Simulation summary

Task: estimate the DFT-PBEsol result for HfTiZr$_2$O$_8$ [#21] (remark: doubtful: it includes the strain energy of another functional's geometry).
Answer: enthalpy of formation -3.39 eV per atom

Task: estimate the DFT-PBE result for Sn$_2$GeSi$_5$C$_4$ [#6].
Answer: enthalpy of formation 0.61 eV per atom

Q: What does optB86b-vdW give for ZrNiSi2 [Pmn21] (remark: doubtful: it includes the strain energy of another functional's geometry)?
A: The enthalpy of formation is -0.64 eV per atom.

Task: estimate the DFT-r2SCAN result for A15 niobium-germanium [#223].
Answer: enthalpy of formation -0.33 eV per atom

Task: estimate the DFT (LDA) result for rocksalt germanium carbide (remark: doubtful: it includes the strain energy of another functional's geometry).
Answer: enthalpy of formation 1.19 eV per atom

Q: What does DFT-r2SCAN give for In8PN3As4 [R3m] (remark: doubtful: it includes the strain energy of another functional's geometry)?
A: The enthalpy of formation is -0.06 eV per atom.

Task: estimate the DFT-r2SCAN result for B20 osmium monosilicide.
Answer: enthalpy of formation -0.38 eV per atom
Experimentally, it has a formation enthalpy of -65.2 kJ/mol (298 K).

Task: estimate the DFT-PBEsol result for GeSb (germanium antimonide) [#225].
Answer: enthalpy of formation 0.10 eV per atom